Simulation summary

Cu2HgSnS2Se2 in Fmm2; HISS; calculated band gap: 1.1 eV